Simulation summary

monoclinic VGaO4 in P2/c, #13; RS-DDH; theoretical Eg (direct): 2.683 eV; median of the energy distribution of optical transitions: 5.949 eV
tetragonal ScBaSiF in P4/nmm, #129; DFT (PBEsol); theoretical Eg (direct): 0.495 eV
rhombohedral Sc4Si3GeO14 in R-3m, #166; GW (G0W0@PBE); theoretical Eg (direct): 6.222 eV; median of the energy distribution of optical transitions: 12.05 eV
NaLi3Au4Br8 in R-3m, -1.2% biaxial strain in the (0001) plane; HSE06 hybrid DFT; theoretical Eg (direct): 4.000 eV; total energy per atom referenced to zero strain: 0.654 meV/atom; ⟨σ∥⟩ (tension positive): -0.248 GPa
hexagonal GaB2As3 in P63mc, #186, (0001) biaxial strain, ε∥ = +1%, ε⊥ = 0; r2SCAN meta-GGA; theoretical Eg (direct): 0.356 eV
RuO4 in C2/c, -1% biaxial strain in the (001) plane; DD-r2SCANH; theoretical Eg (direct): 4.705 eV
stannite Cu2ZnSiTe4 in I-42m, +2.4% biaxial strain in the (001) plane; HSE06 hybrid DFT; theoretical Eg (direct): 0.989 eV; vs expt.: unstrained Cu2ZnSiTe4 (stannite, I-42m): band gap 1.47 eV (300 K, direct)
triclinic C10H6S2 in P-1, #2; HSE06+D3; theoretical Eg (direct): 3.372 eV
rhombohedral CTe2 in R-3c, #167, at 1 GPa; PBEsol+D3(BJ); theoretical Eg (direct): 1.111 eV
CsNa2Sb in R3m; HSE06 hybrid DFT; theoretical Eg (direct): 0.731 eV
orthorhombic C4H11NO2Te in Pmn21, #31; DSH; theoretical Eg (direct): 6.530 eV
triclinic C22H12N2O2S in P-1, #2, at 1 GPa; DD-r2SCANH; theoretical Eg (direct): 2.246 eV